First-principles data

Compound & Symmetry & Case & Method & Remark & Result \\
\hline
pair of bare Cu(111) and, as its reference, amorphous SiO2 with 4.1 OH/nm² & - & initial uptake of methoxo(methyl)bis(methylcyclopentadienyl)hafnium after the inhibitor 3-hexyne (100 Pa; a full layer wherever it stays), precursor pressure of 10 Pa & transition-state theory on rev-vdW-DF2//r2SCAN+rVV10 (no better than guessing on published processes) & this method missed its lab check on sticking probabilities; first steps on ideal surfaces, not a film's selectivity; one patch of a glass that a learned potential made; the reference surface relaxed to a lower form; the slab has a lower form; this approach missed its lab check on selectivity; uptake on Cu(111) is rough & log10[uptake rate on Cu(111) / uptake rate on SiO2] at 250 °C -27.7 \\
cubic Sc2O3 & Ia-3 & interstitial Si & hybrid DFT (HSE06) & - & closest silicon–oxygen distance, charge state +4 1.61 Å; closest silicon–oxygen distance, charge state +2 1.69 Å; closest silicon–oxygen distance, charge state 0 1.69 Å; closest silicon–oxygen distance, charge state -2 1.70 Å \\
zinc-blende AlAs & F-43m & tantalum in an interstitial position (Ta_i), Δμ_i = 0 for all elements, relative to the elemental phases & hybrid DFT (HSE06) & a lower state may be missing; a hybrid suits this metal reservoir poorly; not checked against measurements & ΔH_f (E_F = E_VBM + E_g/2) 3.46 eV; defect charge state q (E_F at midgap) 2 e; formation energy in the +2 charge state with the Fermi level at the valence band maximum 1.37 eV; formation energy in the +1 charge state with the Fermi level at the valence band maximum 2.49 eV; formation energy in the 0 charge state with the Fermi level at the valence band maximum 4.10 eV \\
diamond cubic Si & Fd-3m & interstitial Mo, charge +1, spin 1/2, about C3v symmetry, nucleus: Si with 4 Si at 2.34 to 2.46 Å and 1 Mo at 2.44 Å, 2.44 Å from the atom with the most spin, mean of 3 alike & DD-PBE0 on HSE06 geometries & sensitive to the k-mesh & Voronoi atomic spin population ρ 0.024 electrons \\
antipolar orthorhombic (Pbca) Hf0.5Zr0.5O2 with Lu on 12.5% of the cation sites and Nb on 12.5% of the cation sites & - & stress-free, one quasi-random Hf12Zr12Lu4Nb4O64 cell & DFT (PBEsol) & not checked against measurements & short lattice constant of the pseudocubic cell 5.006 Å; intermediate pseudocubic lattice parameter 5.067 Å; largest of the three pseudocubic cell lengths 5.231 Å \\
P42/mnm phase of SnO2 in which hydrogen substitutes for 1.56% of the oxygen atoms (8.6×10²⁰ dopants per cm³) & - & periodic neutral impurities, r2SCAN lattice of the undoped host, spin-orbit coupling neglected & HSE06 on r2SCAN geometries & this method missed its lab check & optical effective mass for E ∥ c (pure host, rigid bands, equal electron count) 0.316 mₑ; optical mass tensor component normal to c for undoped host bands rigidly filled to the same electron density 0.389 mₑ \\
amorphous In-Ga-Zn oxide (In:Ga:Zn = 2:1:1) & - & O atom (bonded to 2 In, 1 Ga and 1 Zn at 1.83 to 2.27 Å), defect-free, quenched sample 3 & HSE06 on r2SCAN geometries & such values missed their lab check; a learned potential made the glass & ¹⁷O quadrupolar coupling constant C_Q 2.31 MHz \\
hydrogen interstitial (H_i) in amorphous In-Zn oxide with In:Zn = 1:3 & - & mean value over the sites & HSE06 (relaxed in HSE06) & a learned potential made the glass; not checked against measurements; only 7 of 28 sites gave a value; in r2SCAN it would probably ionise first at some sites; a larger cell would probably lower r2SCAN's barrier at most sites & lowest E_b, metal-bound H → OH, single hop, charge -1 1.05 eV \\